Relaxed structures from a DFT study of the aqueous equilibrium [Fe(C5H7O2)(H2O)4]²⁺ + C5H7O2⁻ ⇌ [Fe(C5H7O2)2(H2O)2]⁺ + 2 H2O; ligand, in any protonation state: acetylacetonate

They can include metastable forms and fragments. Learned potentials proposed many of the starting structures.

A dissolved species (10 C, 1 Fe, 18 H and 6 O atoms, charge +1, sextet), relaxed in B3LYP-D4 in a continuum of water:
35
pbc="F F F"
Fe 0.509 0.206 0.401
C -0.529 2.25 -3.22
C -0.531 1.958 -1.749
O 0.132 0.915 -1.387
C -1.228 2.783 -0.855
C -1.304 2.565 0.533
C -2.105 3.487 1.403
O -0.721 1.593 1.133
H -0.944 1.383 -3.76
H 0.512 2.374 -3.561
H -1.108 3.148 -3.465
H -1.762 3.639 -1.265
H -2.878 2.903 1.93
H -2.58 4.293 0.83
H -1.445 3.919 2.173
C -1.989 -3.284 0.513
C -0.733 -2.488 0.325
O -0.863 -1.211 0.413
C 0.487 -3.129 0.059
C 1.699 -2.456 -0.178
C 2.942 -3.224 -0.515
O 1.822 -1.178 -0.137
H -1.814 -4.363 0.421
H -2.733 -2.965 -0.236
H -2.413 -3.061 1.505
H 0.488 -4.216 -0.001
H 3.726 -2.982 0.222
H 2.771 -4.307 -0.53
H 3.312 -2.894 -1.499
O 0.992 -0.207 2.46
O 2.186 1.552 0.492
H 0.414 0.226 3.111
H 0.98 -1.153 2.686
H 2.77 1.435 1.26
H 1.94 2.492 0.488

A dissolved species (10 C, 1 Fe, 16 H and 5 O atoms, charge +1, sextet), relaxed in B3LYP-D4 in a continuum of water:
32
pbc="F F F"
Fe 0.148 0.319 0.457
C 1.296 3.555 -2.118
C 0.406 2.515 -1.511
O 0.955 1.729 -0.657
C -0.949 2.423 -1.88
C -1.839 1.472 -1.37
C -3.264 1.422 -1.827
O -1.509 0.58 -0.492
H 1.701 4.192 -1.314
H 2.154 3.058 -2.599
H 0.768 4.177 -2.851
H -1.326 3.128 -2.619
H -3.468 0.429 -2.259
H -3.486 2.2 -2.567
H -3.927 1.538 -0.954
C -0.998 -2.889 3.069
C -0.249 -2.189 1.978
O -0.627 -0.992 1.708
C 0.802 -2.835 1.299
C 1.538 -2.257 0.258
C 2.63 -3.016 -0.43
O 1.335 -1.058 -0.183
H -2.07 -2.913 2.812
H -0.633 -3.909 3.235
H -0.903 -2.305 4
H 1.048 -3.854 1.591
H 3.574 -2.456 -0.331
H 2.401 -3.079 -1.507
H 2.753 -4.025 -0.018
O 0.695 1.426 2.097
H 0.292 1.218 2.958
H 0.751 2.395 2.027

A dissolved species (10 C, 1 Fe, 18 H and 6 O atoms, charge +1, sextet), relaxed in B3LYP-D4 in a continuum of water:
35
pbc="F F F"
Fe -0.508 -0.485 0.106
C -0.019 3.607 1.309
C -0.101 2.119 1.468
O -0.206 1.446 0.376
C -0.05 1.53 2.742
C -0.066 0.145 2.976
C 0.055 -0.393 4.37
O -0.171 -0.733 2.043
H 0.081 4.122 2.273
H 0.842 3.855 0.667
H -0.923 3.964 0.79
H 0.045 2.19 3.602
H 0.148 0.404 5.117
H 0.933 -1.057 4.424
H -0.83 -1.011 4.596
C 3.222 -1.416 -1.798
C 1.772 -1.043 -1.707
O 1.304 -0.912 -0.516
C 1.006 -0.854 -2.867
C -0.354 -0.5 -2.87
C -1.089 -0.317 -4.164
O -1.043 -0.311 -1.803
H 3.823 -0.657 -1.272
H 3.381 -2.373 -1.275
H 3.563 -1.503 -2.837
H 1.499 -0.988 -3.829
H -0.449 -0.498 -5.036
H -1.952 -1.003 -4.188
H -1.491 0.709 -4.207
O -0.98 -2.579 0.095
O -2.603 -0.203 0.545
H -1.71 -2.845 0.68
H -1.205 -2.928 -0.783
H -3.151 0.022 -0.226
H -2.772 0.496 1.2

A dissolved species (10 C, 1 Fe, 18 H and 6 O atoms, charge +1, sextet), relaxed in B3LYP-D4 in a continuum of water:
35
pbc="F F F"
Fe 0.061 0.002 -0.014
C -2.431 -3.513 0.037
C -1.179 -2.701 -0.115
O -1.314 -1.432 0.034
C 0.045 -3.329 -0.405
C 1.264 -2.654 -0.587
C 2.512 -3.415 -0.921
O 1.395 -1.379 -0.488
H -2.854 -3.338 1.04
H -3.178 -3.163 -0.694
H -2.251 -4.586 -0.105
H 0.045 -4.412 -0.512
H 2.335 -4.495 -0.991
H 2.914 -3.043 -1.878
H 3.275 -3.213 -0.151
C -2.404 3.366 1.073
C -1.167 2.63 0.652
O -1.281 1.354 0.553
C 0.025 3.33 0.396
C 1.238 2.73 0.018
C 2.46 3.566 -0.221
O 1.386 1.463 -0.142
H -3.215 3.145 0.359
H -2.729 2.99 2.057
H -2.246 4.45 1.127
H 0.01 4.413 0.508
H 2.271 4.634 -0.059
H 3.266 3.225 0.449
H 2.809 3.404 -1.254
O 0.559 -0.334 2.033
O -0.392 0.335 -2.074
H 0.084 0.228 2.668
H 0.435 -1.248 2.34
H -0.672 1.241 -2.29
H -1.075 -0.25 -2.442

A dissolved species (10 C, 1 Fe, 18 H and 6 O atoms, charge +1, sextet), relaxed in B3LYP-D4 in a continuum of water:
35
pbc="F F F"
Fe 0.464 0.228 0.504
C -0.557 2.091 -3.23
C -0.561 1.875 -1.746
O 0.127 0.872 -1.328
C -1.284 2.73 -0.901
C -1.351 2.59 0.496
C -2.168 3.541 1.319
O -0.741 1.667 1.148
H -0.941 1.185 -3.727
H 0.482 2.232 -3.571
H -1.162 2.958 -3.525
H -1.839 3.548 -1.358
H -2.662 4.304 0.705
H -1.515 4.029 2.061
H -2.925 2.971 1.881
C -2.023 -3.27 0.464
C -0.765 -2.467 0.321
O -0.889 -1.199 0.505
C 0.45 -3.091 0.001
C 1.669 -2.411 -0.172
C 2.914 -3.164 -0.539
O 1.8 -1.141 -0.038
H -1.854 -4.339 0.29
H -2.775 -2.892 -0.249
H -2.433 -3.119 1.476
H 0.446 -4.171 -0.138
H 3.68 -2.989 0.234
H 2.734 -4.24 -0.643
H 3.312 -2.761 -1.485
O 0.784 -0.189 2.593
O 2.162 1.536 0.643
H 1.259 0.497 3.091
H 1.268 -1.016 2.758
H 2.925 1.196 1.139
H 1.967 2.411 1.019

A dissolved species (10 C, 1 Fe, 16 H and 5 O atoms, charge +1, sextet), relaxed in B3LYP-D4 in a continuum of water:
32
pbc="F F F"
Fe 0.184 0.143 -0.612
C 2.166 3.655 0.866
C 1.04 2.699 0.618
O 1.339 1.625 -0.02
C -0.26 2.985 1.074
C -1.361 2.142 0.886
C -2.716 2.512 1.404
O -1.297 1.006 0.27
H 2.962 3.135 1.424
H 1.842 4.542 1.422
H 2.597 3.96 -0.102
H -0.42 3.92 1.61
H -2.708 3.475 1.929
H -3.425 2.554 0.561
H -3.07 1.72 2.085
C -1.83 -3.392 -1.983
C -0.859 -2.566 -1.198
O -0.937 -1.294 -1.362
C 0.073 -3.175 -0.337
C 1.012 -2.475 0.427
C 1.967 -3.193 1.328
O 1.125 -1.185 0.419
H -1.721 -4.464 -1.781
H -1.676 -3.2 -3.058
H -2.856 -3.069 -1.741
H 0.059 -4.261 -0.257
H 1.824 -4.28 1.297
H 3 -2.945 1.031
H 1.832 -2.829 2.36
O 0.792 0.568 -2.527
H 1.031 1.484 -2.752
H 0.292 0.204 -3.278

A dissolved species (10 C, 1 Fe, 18 H and 6 O atoms, charge +1, sextet), relaxed in B3LYP-D4 in a continuum of water:
35
pbc="F F F"
Fe 0.729 0.03 -0.071
C -2.322 1.568 -2.671
C -1.277 0.611 -2.18
O -0.718 0.921 -1.063
C -0.96 -0.541 -2.915
C -0.008 -1.497 -2.519
C 0.246 -2.711 -3.363
O 0.686 -1.407 -1.442
H -3.113 1.661 -1.909
H -1.869 2.565 -2.791
H -2.763 1.246 -3.623
H -1.496 -0.713 -3.847
H 1.312 -2.738 -3.644
H 0.048 -3.614 -2.761
H -0.375 -2.727 -4.266
C 0.903 2.708 3.297
C 0.504 1.496 2.511
O 0.954 1.435 1.309
C -0.316 0.51 3.086
C -0.751 -0.645 2.417
C -1.64 -1.638 3.104
O -0.434 -0.927 1.202
H 0.49 2.7 4.313
H 2.004 2.761 3.345
H 0.56 3.611 2.765
H -0.646 0.657 4.113
H -1.877 -1.34 4.132
H -1.144 -2.622 3.108
H -2.572 -1.748 2.525
O 2.125 1.189 -1.232
O 2.434 -1.034 0.688
H 3.025 1.255 -0.869
H 2.943 -0.562 1.368
H 3.083 -1.332 0.028
H 2.234 0.871 -2.145

A dissolved species (10 C, 1 Fe, 18 H and 6 O atoms, charge +1, sextet), relaxed in B3LYP-D4 in a continuum of water:
35
pbc="F F F"
Fe -0.019 -0.003 0.067
C 2.048 3.373 -1.637
C 1.133 2.627 -0.71
O 1.094 1.353 -0.869
C 0.386 3.319 0.26
C -0.478 2.711 1.185
C -1.212 3.537 2.199
O -0.693 1.444 1.233
H 1.744 3.174 -2.678
H 2.04 4.453 -1.451
H 3.073 2.984 -1.521
H 0.497 4.401 0.306
H -0.99 4.606 2.104
H -2.295 3.371 2.083
H -0.939 3.19 3.209
C 0.986 -3.469 -2.291
C 0.349 -2.677 -1.187
O 0.581 -1.414 -1.199
C -0.447 -3.317 -0.221
C -1.098 -2.661 0.837
C -1.939 -3.433 1.809
O -1.028 -1.394 1.042
H 2.077 -3.317 -2.259
H 0.634 -3.08 -3.26
H 0.76 -4.54 -2.22
H -0.577 -4.395 -0.304
H -1.548 -3.277 2.828
H -1.959 -4.506 1.583
H -2.966 -3.033 1.794
O 1.617 -0.385 1.382
O -1.677 0.389 -1.219
H 2.435 0.097 1.172
H 1.871 -1.32 1.464
H -1.772 1.319 -1.489
H -1.688 -0.13 -2.041

A dissolved species with 12 outer waters (10 C, 1 Fe, 42 H and 18 O atoms, charge +1, sextet), relaxed in B3LYP-D4 in a continuum of water:
71
pbc="F F F"
Fe 0.176 1.109 0.086
C 0.183 5.245 1.327
C 0.24 3.752 1.458
O 0.353 3.091 0.359
C 0.188 3.149 2.725
C 0.335 1.771 2.961
C 0.353 1.239 4.362
O 0.483 0.902 2.028
H 0.074 5.741 2.298
H 1.102 5.599 0.833
H -0.661 5.519 0.672
H 0.086 3.802 3.59
H 0.172 2.024 5.106
H 1.331 0.769 4.555
H -0.408 0.449 4.457
C 4.197 0.617 -1.435
C 2.715 0.835 -1.48
O 2.115 0.889 -0.346
C 2.058 0.957 -2.716
C 0.684 1.185 -2.872
C 0.084 1.306 -4.24
O -0.135 1.318 -1.887
H 4.65 1.319 -0.717
H 4.395 -0.401 -1.062
H 4.662 0.735 -2.421
H 2.662 0.886 -3.618
H 0.834 1.206 -5.034
H -0.689 0.529 -4.362
H -0.422 2.282 -4.327
O -0.149 -0.943 -0.08
O -1.889 1.339 0.467
H -0.325 -1.422 0.788
H -0.923 -1.153 -0.682
H -2.44 1.337 -0.349
H -2.274 0.645 1.073
O -3.707 -2.516 0.363
H -3.129 -3.296 0.598
H -4.611 -2.856 0.284
O -0.63 -2.209 2.171
H 0.162 -2.116 2.762
H -1.339 -1.621 2.503
O -2.871 -0.563 2.085
H -3.547 -0.279 2.719
H -3.304 -1.247 1.514
O 0.665 4.518 -2.055
H 0.537 3.991 -1.238
H 0.163 4.04 -2.732
O -0.649 -5.201 -1.293
H 0.224 -5.599 -1.158
H -0.495 -4.45 -1.919
O -0.289 -3.022 -2.956
H 0.546 -2.689 -2.586
H -0.982 -2.437 -2.574
O -2.212 -1.491 -1.677
H -2.575 -0.614 -1.931
H -2.853 -1.876 -1.032
O 3.163 -1.202 1.352
H 2.883 -0.322 1.033
H 2.879 -1.789 0.617
O 1.699 -1.972 3.522
H 2.263 -1.688 2.755
H 2.058 -2.83 3.794
O -1.902 -4.383 1.029
H -1.336 -3.712 1.473
H -1.411 -4.653 0.216
O 1.985 -2.503 -0.874
H 1.216 -1.936 -0.634
H 1.711 -3.4 -0.629
O -2.841 1.175 -2.084
H -3.387 1.727 -2.664
H -1.902 1.397 -2.275
